DFT results

Task: estimate the HSE result for interstitial O near the a-ZrO2/a-Al2O3 interface (inside the amorphous Al2O3 film, 0.9 Å off interface 1, +2 state bonded to 2 aluminum and 1 zirconium, -2 state bonded to 3 aluminum) (remark: one site in one model; a metastable level; not converged with the cell's size; its depth differs with its charge; this method missed its lab check; includes rebonding).
Answer: Franck–Condon (vertical) transition level from charge -1 to -2, above Ev of a-ZrO2 3.68 eV, E_rel (q: -1 → -2, after the vertical transition) 2.34 eV and mass-weighted displacement ΔQ between charge states -1 and -2 14.7 amu^½ Å

Q: What does DD-r2SCAN give for calcium substituting for tin (Ca_Sn) in rutile SnO2 (net magnetization 1 μB (q = -1), 0 μB (q = -2)) (remark: such values missed their lab check)?
A: The photoluminescence linewidth at 0 K for recombination of a conduction-band electron with the defect in charge state -1 is 0.54 eV.